Calculated properties

With r2SCAN, we obtain for Bi-I (remark: doubtful) a density of states within about 0.4 eV of the Fermi level of 0.139 states/eV per atom.
Calculations on trigonal Sn₂Si₄C₃Ge₃ [P3m1] with r2SCAN yield a density of states within about 0.4 eV of the Fermi level of 0.079 states/eV per atom.
With PBEsol, we obtain for NiAs-type CrSb [P63/mmc] (no spin) a density of states within about 0.4 eV of the Fermi level of 1.229 states/eV per atom.
Calculations on MnFeNi2 [Pmmm] (+1% biaxial strain in the (001) plane) with LDA (VWN) yield a density of states within about 0.4 eV of the Fermi level of 1.062 states/eV per atom and a largest spin moment on one atom of 2.653 μB.